Simulation summary

When MoCl5 adsorbed on Si-CH$_{3}$-terminated amorphous SiO$_{2}$ (4.1 groups per nm²) (surface cell area 1.45 nm²) is calculated with transition-state theory on optB88-vdW//r2SCAN+rVV10 (remark: not checked against measurements; one patch of a glass that a learned potential made; the slab may have a lower form), the Arrhenius activation energy of molecular desorption at 250 °C is 0.59 eV, the log10(k$_{des}$/s⁻¹) for molecular desorption at 150 °C is 9.6, the log10(k$_{des}$/s⁻¹) for molecular desorption at 250 °C is 11.0, the log10(k$_{des}$/s⁻¹) for molecular desorption at 350 °C is 11.9 and the log10(k$_{des}$/s⁻¹) for molecular desorption at 450 °C is 12.5.
We ran transition-state theory on HSE06-D3(BJ)//r2SCAN+rVV10 on Mo(CO)6 adsorbed on a full inhibitor layer of bis(dimethylamino)dimethylsilane (bound by SiMe2(NMe2)2 + H* → SiC4H12N* + C2H7N; 1.8 per nm²), less one molecule per cell, on OH-terminated amorphous Al$_{2}$O$_{3}$ (7.2 OH nm⁻²) (surface cell area 1.11 nm²) (remark: not checked against measurements; one patch of a glass that a learned potential made; the slab has a lower form; with estimated vibrations) and found that its Arrhenius activation energy of molecular desorption at 250 °C is 0.75 eV, its log10(k$_{des}$/s⁻¹) for molecular desorption at 150 °C is 7.4, its log10(k$_{des}$/s⁻¹) for molecular desorption at 250 °C is 9.2 and its log10(k$_{des}$/s⁻¹) for molecular desorption at 350 °C is 10.3.
We ran transition-state theory on optB88-vdW//r2SCAN+rVV10 on tricarbonyl(trimethylenemethane)ruthenium adsorbed on a full inhibitor layer of 3-hexyne (bound by hexyne → C6H9* + ½ H2; 3.3 per nm²), less one molecule per cell, on bare Mo(110) slab (surface cell area 1.54 nm²) (remark: not checked against measurements; with estimated vibrations) and found that its Arrhenius activation energy of molecular desorption at 250 °C is 1.48 eV, its log10(k$_{des}$/s⁻¹) for molecular desorption at 150 °C is 2.4, its log10(k$_{des}$/s⁻¹) for molecular desorption at 250 °C is 5.8 and its log10(k$_{des}$/s⁻¹) for molecular desorption at 350 °C is 8.0.
We ran transition-state theory on r2SCAN+rVV10 on diethyl sulfide adsorbed on a-Si$_{3}$N$_{4}$ with 4.3 NH$_{2}$/nm² and 4.3 NH/nm² (surface cell area 1.16 nm²) (remark: not checked against measurements; one patch of a glass that a learned potential made; the slab has a lower form) and found that its Arrhenius activation energy of molecular desorption at 250 °C is 0.55 eV, its log₁₀ of the Arrhenius prefactor for desorption of the intact molecule, in s⁻¹, at 250 °C is 16.3, its log10(k$_{des}$/s⁻¹) for molecular desorption at 150 °C is 9.7, its log10(k$_{des}$/s⁻¹) for molecular desorption at 250 °C is 10.9, its log10(k$_{des}$/s⁻¹) for molecular desorption at 350 °C is 11.8 and its log10(k$_{des}$/s⁻¹) for molecular desorption at 450 °C is 12.4.
When MoCl5 adsorbed on a full inhibitor layer of 3-hexyne (bound by hexyne → C6H9* + ½ H2; 3.4 per nm²), less one molecule per cell, on bare W(110) slab (surface cell area 1.48 nm²) is calculated with transition-state theory on r2SCAN+rVV10 (remark: not checked against measurements; with estimated vibrations), the Arrhenius activation energy of molecular desorption at 400 °C is 4.81 eV, the log₁₀ of the Arrhenius prefactor for desorption of the intact molecule, in s⁻¹, at 400 °C is 18.7, the log10(k$_{des}$/s⁻¹) for molecular desorption at 250 °C is -27.7, the log10(k$_{des}$/s⁻¹) for molecular desorption at 400 °C is -17.3 and the log10(k$_{des}$/s⁻¹) for molecular desorption at 550 °C is -10.8.
We ran transition-state theory on r2SCAN+rVV10 on dichlorobis(cyclopentadienyl)hafnium adsorbed on bare Ru(0001) (1.01 nm² cell) and found that its Arrhenius activation energy of molecular desorption at 250 °C is 2.08 eV, its log₁₀ of the Arrhenius prefactor for desorption of the intact molecule, in s⁻¹, at 250 °C is 18.2, its log10(k$_{des}$/s⁻¹) for molecular desorption at 150 °C is -6.6, its log10(k$_{des}$/s⁻¹) for molecular desorption at 250 °C is -1.8, its log10(k$_{des}$/s⁻¹) for molecular desorption at 350 °C is 1.4 and its log10(k$_{des}$/s⁻¹) for molecular desorption at 450 °C is 3.7.
When methoxo(methyl)bis(methylcyclopentadienyl)hafnium adsorbed on a full inhibitor layer of ethanol (bound by EtOH → C2H5O* + ½ H2; 4.7 per nm²), less one molecule per cell, on bare Cu(111) slab (surface cell area 1.48 nm²) is calculated with transition-state theory on optB88-vdW//r2SCAN+rVV10 (remark: not checked against measurements; the inhibitors move aside, over an unknown barrier; with estimated vibrations), the Arrhenius activation energy of molecular desorption at 250 °C is 1.06 eV, the log10(k$_{des}$/s⁻¹) for molecular desorption at 150 °C is 6.1, the log10(k$_{des}$/s⁻¹) for molecular desorption at 250 °C is 8.6 and the log10(k$_{des}$/s⁻¹) for molecular desorption at 350 °C is 10.2.
When N,N-dimethylaniline adsorbed on OH-terminated amorphous HfO$_{2}$ (6.7 OH nm⁻²) (surface cell area 1.19 nm²) is calculated with transition-state theory on rev-vdW-DF2//r2SCAN+rVV10 (remark: not checked against measurements; one patch of a glass that a learned potential made), the Arrhenius activation energy of molecular desorption at 250 °C is 0.84 eV, the log10(k$_{des}$/s⁻¹) for molecular desorption at 150 °C is 8.7, the log10(k$_{des}$/s⁻¹) for molecular desorption at 250 °C is 10.6, the log10(k$_{des}$/s⁻¹) for molecular desorption at 350 °C is 11.9 and the log10(k$_{des}$/s⁻¹) for molecular desorption at 450 °C is 12.8.
When W(CO)6 adsorbed on a full inhibitor layer of butanethiol (bound by BuSH → C4H9S* + ½ H2; 5.6 per nm²), less one molecule per cell, on pristine TiN(100) (surface cell area 1.78 nm²) is calculated with transition-state theory on r2SCAN+rVV10 (remark: not checked against measurements; a structure isn't fully relaxed; the reference layer relaxed to a lower form; with estimated vibrations), the Arrhenius activation energy of molecular desorption at 250 °C is 0.37 eV, the log₁₀ of the Arrhenius prefactor for desorption of the intact molecule, in s⁻¹, at 250 °C is 16.5, the log10(k$_{des}$/s⁻¹) for molecular desorption at 150 °C is 12.2 and the log10(k$_{des}$/s⁻¹) for molecular desorption at 250 °C is 13.0.